HSE06 run on α-Al2O3 [R-3c], As on Al's site, net spin 1 μB at charge +1 and 0 μB at charge 0 (remark: one charge is never the lowest (negative U); such energies were too low in their lab check) finished: vertical optical emission energy, conduction band to defect, charge +1 before capture = 3.07 eV, E_opt (vertical), electron photoionization to the conduction band from charge 0 = 6.08 eV, vertical emission energy for radiative hole capture at charge state 0 = 2.03 eV, vertical optical ionization energy, hole to the valence band, initial charge state +1 = 5.05 eV
DD-r2SCAN run on monoclinic HfO2 [P21/c], W on Hf's site next to a vacancy of Hf, net spin 1 μB at charge -1 and 0 μB at charge -2 (remark: one charge is never the lowest (negative U); the host also self-traps holes; such values missed their lab check) finished: vertical emission energy for radiative hole capture at charge state -2 = 0.49 eV, vertical optical ionization energy, hole to the valence band, initial charge state -1 = 3.66 eV
DD-r2SCAN run on diamond cubic Si, gold-boron pair (Au_{Si}–B_{Si}), total magnetization (μB): 2 for q = 0, 3 for q = -1 (remark: the spin is unsure; the pair isn't bound at some charges; such values missed their lab check) finished: vertical optical emission energy, conduction band to defect, charge 0 before capture = 0.52 eV, E_opt (vertical), electron photoionization to the conduction band from charge -1 = 0.69 eV, vertical emission energy for radiative hole capture at charge state -1 = 0.46 eV, vertical optical ionization energy, hole to the valence band, initial charge state 0 = 0.63 eV
DD-r2SCAN run on quartz (SiO2) [P3221, #154], zirconium-oxygen pair (Zr_{Si}–O_{i}), total magnetization (μB): 1 for q = +1, 0 for q = 0 (remark: it has rearranged away from the named sites; such values missed their lab check) finished: vertical optical emission energy, conduction band to defect, charge +1 before capture = 4.09 eV, E_opt (vertical), electron photoionization to the conduction band from charge 0 = 9.39 eV, vertical emission energy for radiative hole capture at charge state 0 = 1.19 eV, vertical optical ionization energy, hole to the valence band, initial charge state +1 = 6.49 eV
DD-r2SCAN run on β-Ga2O3 [C2/m, #12], sulfur-vacancy pair (S_{O}–V_{O}), on O bonded to 3 Ga at 1.91 Å on average and O bonded to 3 Ga at 1.87 Å on average, magnetization 1 μB per cell at charge +1 and 0 μB per cell at charge 0, not the lowest-energy form at charge +1 (remark: one charge is never the lowest (negative U); the host also self-traps holes; such values missed their lab check) finished: vertical emission energy for radiative hole capture at charge state 0 = 1.57 eV, vertical optical ionization energy, hole to the valence band, initial charge state +1 = 4.15 eV
DD-r2SCAN run on ordered Hf0.5Zr0.5O2 [Pc, #7], lanthanum incorporated on the zirconium sublattice (La_{Zr}), total magnetization (μB): 2 for q = +1, 1 for q = 0 (remark: the same atoms are lower as another defect; such values missed their lab check) finished: vertical optical emission energy, conduction band to defect, charge +1 before capture = 4.04 eV
DD-r2SCAN run on A-La2O3, oxygen self-interstitial (O_{i}), total magnetization (μB): 0 for q = 0, 1 for q = -1, metastable minimum for q = -1 (remark: one charge is never the lowest (negative U); the host also self-traps holes; such values missed their lab check) finished: vertical emission energy for radiative hole capture at charge state -1 = 4.41 eV
DD-r2SCAN run on 3C-SiC [F-43m], interstitial Si, net spin 1 μB at charge +1 and 0 μB at charge 0 (remark: one charge is never the lowest (negative U); such values missed their lab check) finished: vertical optical emission energy, conduction band to defect, charge +1 before capture = 0.59 eV, E_opt (vertical), electron photoionization to the conduction band from charge 0 = 1.22 eV, vertical emission energy for radiative hole capture at charge state 0 = 1.38 eV, vertical optical ionization energy, hole to the valence band, initial charge state +1 = 2.02 eV
HISS run on InGaZnO4 [P2/m], Al on Zn's site next to a vacancy of In, with its cations ordered, on the In site with 6 O neighbours at a mean 2.19 Å, net spin 1 μB at charge -1 and 0 μB at charge -2 (remark: such values missed their lab check) finished: vertical optical emission energy, conduction band to defect, charge -1 before capture = 0.79 eV, E_opt (vertical), electron photoionization to the conduction band from charge -2 = 3.45 eV, vertical emission energy for radiative hole capture at charge state -2 = 0.60 eV, vertical optical ionization energy, hole to the valence band, initial charge state -1 = 3.25 eV
HISS run on wurtzite GaN [P63mc, #186], lithium-scandium pair (Li_{Ga}–Sc_{Ga}), total magnetization (μB): 1 for q = -1, 0 for q = -2 (remark: such values missed their lab check) finished: vertical optical emission energy, conduction band to defect, charge -1 before capture = 1.61 eV, E_opt (vertical), electron photoionization to the conduction band from charge -2 = 3.31 eV, vertical emission energy for radiative hole capture at charge state -2 = 0.74 eV, vertical optical ionization energy, hole to the valence band, initial charge state -1 = 2.45 eV
DD-r2SCAN run on m-ZrO2, cadmium incorporated on the zirconium sublattice (Cd_{Zr}), total magnetization (μB): 1 for q = +1, 0 for q = 0 (remark: the same atoms are lower as another defect; such values missed their lab check) finished: vertical optical emission energy, conduction band to defect, charge +1 before capture = 3.57 eV